According to DFT-HSE06, PrPdH$_{4}$ (space group Cmcm, no. 63) (remark: 4f levels left out) has a calculated electronic band gap of 0.00 eV.

At the PBEsol, with HSE06's band energies level, MgAl$_{2}$GeN$_{4}$ (space group I-42m, no. 121) shows an acoustic-phonon resistivity share ρ$_{ac}$/ρ for electrons (nearest 5%) of 20 %, an electron transport relaxation time τ$_{e}$ of 110 fs, an electron mobility along the highest-mobility axis (full matrix elements) of 570 cm²/Vs, an n-type Seebeck coefficient magnitude predicted by that model for 10¹⁸ carriers/cm³ of 410 μV K⁻¹, an electron density-of-states effective mass (HSE06) of 0.64 mₑ and a basal-plane electron mobility (tetragonal, trigonal or hexagonal crystal) of 570 cm²/Vs.

At the isotropic Eliashberg theory in r2SCAN level, hexagonal BeCu4Nd (space group P-6m2, #187) shows a superconducting critical temperature T$_{c}$ (isotropic Migdal–Eliashberg, r2SCAN, with any spin–orbit coupling correction) of 1.8 K.

According to AMSET without the carriers' screening of phonons (r2SCAN's bands fitted to HSE06's, with spin-orbit coupling), LaCoN$_{3}$ (space group C2/m, no. 12) has a POP share of the total electron scattering rate at 900 K (pure crystal) of 96 %, an n-type power factor anisotropy at 900 K (AMSET, best-axis peak over worst-axis value at the same doping) of 2.1, a maximum n-type power factor along the best axis at 900 K (AMSET) of 16.4 μW/(cm K²), an electrical conductivity at an electron concentration of 10¹⁹ cm⁻³ and 900 K (AMSET) of 6 S/cm and an AMSET-calculated mobility at 900 K for an electron concentration of 10¹⁹ cm⁻³ of 4 cm²/Vs.

According to DFT-r2SCAN, PrThPd$_{6}$ (space group Fm-3m, no. 225) has a minimum principal-axis plasma energy ħω_p,min of 4.28 eV, a principal plasma energy ratio ħω_p,mid/ħω_p,max of 1, a solar-weighted absorptance of a planar surface of 52 %, a luminous transmittance in daylight (10 nm film) of 17 %, a plasmonic quality factor −ε$_{1}$/ε$_{2}$ at 633 nm of 0.00 and a reflectivity R(λ = 633 nm) of 51 %.

According to r2SCAN+rVV10, GdGaCl (space group R-3m) has a calculated electronic band gap of 0.00 eV.

According to r2SCAN+rVV10, La$_{4}$ZnTe$_{3}$ (space group Cmmm, no. 65) has a volume of 33.0 Å3/atom.

According to DFT-r2SCAN, PtAg (space group P-6m2, no. 187) has a calculated electronic band gap of 0.00 eV.

At the Boltzmann equation in r2SCAN level, CuIn$_{3}$P$_{2}$S$_{2}$ (space group P-4m2, no. 115) (temperature: 300) shows a directionally averaged lattice thermal conductivity κ$_{L}$ at room temperature from the r2SCAN phonon BTE of 7.96 W/(m·K), a lowest directional κ$_{L}$ at room temperature (r2SCAN) of 6.45 W/(m·K), a lattice thermal conductivity anisotropy κ$_{max}$/κ$_{min}$ at room temperature (r2SCAN) of 1.35, a mean relative phonon linewidth at room temperature (r2SCAN) of 1.7 % and a proportion of κ$_{L}$ due to wave-like phonon tunnelling at room temperature (Boltzmann equation, r2SCAN) of 1.15 %.

According to DFT-r2SCAN, SrGaGe (space group P6$_{3}$/mmc, no. 194) has a formation energy from the elements of -0.64 eV atom⁻¹.

According to DFT-r2SCAN, ZnGaPS (space group R3m, no. 160) has a volume of 20.0 Å3/atom.

At the r2SCAN, for one domain at 0 K level, Mg$_{2}$InPN$_{4}$ (space group Pmn2$_{1}$, no. 31) shows a magnitude of the longitudinal piezoelectric coefficient d$_{33}$ along c of 6.1 pC/N.

According to DFT-r2SCAN, B2 PdBe has a formation energy from the elements of -0.58 eV atom⁻¹.

At the r2SCAN+rVV10, with independent particles level, La$_{5}$Fe$_{2}$B$_{6}$ (space group R-3m, no. 166) shows a 193 nm k value of the film of 1.85, a n (film, λ = 193 nm) of 1.24 and a thickness needed to block 193 nm light to OD 3 of 60 nm.

According to r2SCAN, from the Fermi surface, LiCuGe (space group P-6m2, no. 187) has an average plasma frequency ω$_{p}$ of 6.83 eV.

At the r2SCAN+rVV10 level, Nd$_{3}$NSe$_{3}$ (space group Pnma, no. 62) shows a formation energy from the elements of -2.11 eV atom⁻¹.